HfCl4 adsorption on clean P4_2/mnm TiO2(110) (molecularly adsorbed at 0.87 per nm²) was studied in r2SCAN+rVV10 (remark: at best metastable, as a reacted form is lower in r2SCAN+rVV10), where its adsorbate net charge from Bader analysis equals 0.05 e and its change in vacuum level on adsorption equals 1.18 eV.

AlCl3 adsorbed on fluorinated hexagonal La2O3(0001), with 15.0 F per nm² (molecularly adsorbed at 0.83 per nm²) was studied in r2SCAN+rVV10 (remark: one of several forms of this termination; the surface is metastable, as it has a lower form; a bond of the surface opens), where its adsorbate net charge from Bader analysis equals 0.16 e and its change in vacuum level on adsorption equals 0.95 eV.

CHCHCHC adsorbed on Al-terminated γ-TiAl(110) was studied in rev-vdW-DF2, where its q_ads (Bader) equals -3.23 e, its work function change upon adsorption at one adsorbate per 1.37 nm² equals -0.21 eV and its maximum harmonic vibrational wavenumber of the adsorbate equals 3032 cm⁻¹.

adsorbed CH2CHCH2NC on the Ni-terminated (100) surface of δ-Ni2Si (axis convention b < a < c) was studied in rev-vdW-DF2, where its q_ads (Bader) equals -0.23 e, its work function change upon adsorption at one adsorbate per 1.05 nm² equals -0.57 eV and its maximum harmonic vibrational wavenumber of the adsorbate equals 3118 cm⁻¹.

Rh(hfac) adsorbed on Rh(211) (hfac: hexafluoroacetylacetonate) was studied in rev-vdW-DF2, where its q_ads (Bader) equals -0.51 e, its work function change upon adsorption at one adsorbate per 1.78 nm² equals 0.20 eV and its maximum harmonic vibrational wavenumber of the adsorbate equals 3093 cm⁻¹.

CH2 on Ir(111) with 7.8 preadsorbed CH3 per nm² (1.03 nm² surface supercell) was studied in rev-vdW-DF2 (remark: the layer rearranges into a higher form than its reference, and a lower one may exist; an adsorbed state may be short-lived), where its q_ads (Bader) equals -0.24 e, its change in surface work function after adsorption equals -0.15 eV and its maximum harmonic vibrational wavenumber of the adsorbate equals 2974 cm⁻¹.

Within r2SCAN+rVV10, OH adsorbed on Cl-terminated Si(111), with one Cl on each top Si atom (molecularly adsorbed at 0.87 per nm²) (remark: some Bader basins are ill defined) is found to have an adsorbate net charge from Bader analysis of -0.93 e.

Al(N(CH3)2)I adsorbed on Al-terminated Al3Ti(110) was studied in rev-vdW-DF2, where its q_ads (Bader) equals -0.68 e, its work function change upon adsorption at one adsorbate per 1.4 nm² equals -0.17 eV and its maximum harmonic vibrational wavenumber of the adsorbate equals 2983 cm⁻¹.

Within rev-vdW-DF2, chain-C6 adsorbed on Mo(110) (chain-C6: a chain of bare carbon atoms) is found to have a q_ads (Bader) of -3.14 e, a work function change upon adsorption at one adsorbate per 1.12 nm² of 0.16 eV and a maximum harmonic vibrational wavenumber of the adsorbate of 1348 cm⁻¹.

Within r2SCAN+rVV10, O3 adsorbate on NH2/NH-terminated β-Si3N4(0001) (6.0 NH2 nm⁻², 6.0 NH nm⁻²) (molecularly adsorbed at 0.67 per nm²) (remark: the gap nearly closes, so it's sensitive to the cell and method; at best metastable, as a reacted form is lower in r2SCAN+rVV10) is found to have an adsorbate net charge from Bader analysis of -0.39 e, a change in vacuum level on adsorption of 0.95 eV and an adsorbate spin magnetic moment from Hirshfeld partitioning (absolute value) of 0.37 μB.

Within r2SCAN+rVV10, O2 adsorbed on fluorinated bixbyite In2O3(111) with 3.4 bridging F per nm² (molecularly adsorbed at 0.56 per nm²) is found to have an adsorbate net charge from Bader analysis of -0.01 e, a change in vacuum level on adsorption of -0.08 eV and an adsorbate spin magnetic moment from Hirshfeld partitioning (absolute value) of 1.95 μB.

Within rev-vdW-DF2, Si3H8 adsorbed on Ni/Si-terminated NiSi(111) precovered with 1.9 (Cp) per nm² (1.54 nm² cell) is found to have a q_ads (Bader) of -0.06 e, a change in surface work function after adsorption of 0.25 eV and a maximum harmonic vibrational wavenumber of the adsorbate of 2152 cm⁻¹.

Within rev-vdW-DF2, Hf(HN(CH3)2)(NH) adsorbed on Hf/N-terminated HfN(100) (remark: the program warned about an electronic state) is found to have a q_ads (Bader) of -0.08 e, a work function change upon adsorption at one adsorbate per 1.03 nm² of -0.80 eV and a maximum harmonic vibrational wavenumber of the adsorbate of 3440 cm⁻¹.

adsorption structure of H2O on bare, non-hydroxylated α-MoO3(010) (molecularly adsorbed at 0.77 per nm²) was studied in r2SCAN+rVV10, where its adsorbate net charge from Bader analysis equals 0.02 e and its change in vacuum level on adsorption equals -0.41 eV.

SiH2(NHtBu)2 adsorbed on hydroxylated monoclinic HfO2(-111), with 2.3 terminal OH and 2.3 bridging OH per nm² (molecularly adsorbed at 0.76 per nm²) was studied in r2SCAN+rVV10, where its adsorbate net charge from Bader analysis equals 0.22 e and its change in vacuum level on adsorption equals -0.44 eV.

SiMe3Cl adsorbed on bare RuAl(110) (coverage 1.00 per nm², intact) was studied in r2SCAN+rVV10 (remark: at best metastable, as a reacted form is lower in r2SCAN+rVV10), where its adsorbate net charge from Bader analysis equals -0.01 e and its Φ(with adsorbate) − Φ(without adsorbate) equals -1.15 eV.

dmap adsorbed on Ni(111) (dmap: 1-dimethylamino-2-propoxide) was studied in rev-vdW-DF2, where its q_ads (Bader) equals -0.46 e, its work function change upon adsorption at one adsorbate per 0.85 nm² equals -1.69 eV and its maximum harmonic vibrational wavenumber of the adsorbate equals 3016 cm⁻¹.

MoCl adsorbed on Mo/Si-terminated tetragonal MoSi2(110) was studied in rev-vdW-DF2, where its q_ads (Bader) equals -0.13 e, its work function change upon adsorption at one adsorbate per 1.25 nm² equals 0.65 eV and its maximum harmonic vibrational wavenumber of the adsorbate equals 383 cm⁻¹.

SiCl2OH on CsCl-type RuSi(110) terminated by both Ru and Si was studied in rev-vdW-DF2, where its q_ads (Bader) equals -0.11 e, its work function change upon adsorption at one adsorbate per 0.97 nm² equals -0.13 eV and its maximum harmonic vibrational wavenumber of the adsorbate equals 3696 cm⁻¹.

(allyl)(cyclopentadienyl)palladium adsorbed on hydroxylated α-Al2O3(0001), with 15.3 bridging OH per nm² (coverage 0.73 per nm², intact) was studied in r2SCAN+rVV10, where its adsorbate net charge from Bader analysis equals 0.01 e and its change in vacuum level on adsorption equals 0.05 eV.

Within rev-vdW-DF2, RuO(CH2CHCHCH2) on Ru(10-11) is found to have a q_ads (Bader) of -0.78 e, a work function change upon adsorption at one adsorbate per 0.93 nm² of -0.74 eV and a maximum harmonic vibrational wavenumber of the adsorbate of 3078 cm⁻¹.

Within rev-vdW-DF2, Co(CH2CHCH) adsorbed on Al/Co-terminated CoAl(110) is found to have a q_ads (Bader) of -1.18 e, a work function change upon adsorption at one adsorbate per 0.91 nm² of -0.54 eV and a maximum harmonic vibrational wavenumber of the adsorbate of 3059 cm⁻¹.

NiCl adsorbed on Al/Ni-terminated NiAl(110) was studied in rev-vdW-DF2, where its q_ads (Bader) equals -1.09 e, its work function change upon adsorption at one adsorbate per 0.94 nm² equals 0.20 eV and its maximum harmonic vibrational wavenumber of the adsorbate equals 307 cm⁻¹.

Within r2SCAN+rVV10, OH adsorbed on a freestanding graphene sheet (molecularly adsorbed at 0.77 per nm²) is found to have an adsorbate net charge from Bader analysis of -0.46 e, a Φ(with adsorbate) − Φ(without adsorbate) of 0.35 eV and an adsorbate spin magnetic moment from Hirshfeld partitioning (absolute value) of 0.05 μB.

Within rev-vdW-DF2, CH surface species on an Al3Ta(110) slab with aluminum termination is found to have a q_ads (Bader) of -1.83 e, a work function change upon adsorption at one adsorbate per 1.4 nm² of 0.06 eV and a maximum harmonic vibrational wavenumber of the adsorbate of 3049 cm⁻¹.

Within r2SCAN+rVV10, H2S adsorbed on hydroxylated β-Ga2O3(010), with 5.8 terminal OH and 5.8 bridging OH per nm² (coverage 0.73 per nm², intact) is found to have an adsorbate net charge from Bader analysis of 0.08 e and a change in vacuum level on adsorption of -0.09 eV.

cyclo[C(CH3)(SiH)CHCHCHCH]* on Si-terminated PtSi(011) (lattice axes b < a < c) was studied in rev-vdW-DF2, where its q_ads (Bader) equals -0.49 e, its work function change upon adsorption at one adsorbate per 1.58 nm² equals -0.54 eV and its maximum harmonic vibrational wavenumber of the adsorbate equals 3109 cm⁻¹.

Within r2SCAN+rVV10, atomic F adsorbed on bare 4H-SiC(11-20) (coverage 0.93 per nm²) is found to have an adsorbate net charge from Bader analysis of -0.88 e, a change in vacuum level on adsorption of 0.16 eV and an adsorbate spin magnetic moment from Hirshfeld partitioning (absolute value) of 0.00 μB.

Within rev-vdW-DF2, SiClN(CH3)2 on the Si-terminated (111) surface of C54-phase TiSi2 is found to have a q_ads (Bader) of -0.40 e, a work function change upon adsorption at one adsorbate per 1.36 nm² of -0.58 eV and a maximum harmonic vibrational wavenumber of the adsorbate of 3008 cm⁻¹.

Within r2SCAN+rVV10, SiHCl3/CoSi2(111), clean surface, Si-Co-Si trilayer termination (molecularly adsorbed at 0.91 per nm²) (remark: at best metastable, as a reacted form is lower in r2SCAN+rVV10) is found to have an adsorbate net charge from Bader analysis of -0.04 e and a Φ(with adsorbate) − Φ(without adsorbate) of -0.34 eV.

Within r2SCAN+rVV10, GaCl adsorbed on α-cristobalite SiO2(101) with 4.9 single silanols per nm² (coverage 0.61 per nm², intact) is found to have an adsorbate net charge from Bader analysis of 0.03 e and a change in vacuum level on adsorption of 0.29 eV.

Within r2SCAN+rVV10, MgCp2 adsorbed on hydroxylated monoclinic ZrO2(-111), with 4.5 bridging OH per nm² (molecularly adsorbed at 0.75 per nm²) (remark: partly dissociated, with a bond stretched by over 18%; a bond of the surface opens) is found to have an adsorbate net charge from Bader analysis of 0.16 e and a change in vacuum level on adsorption of 0.56 eV.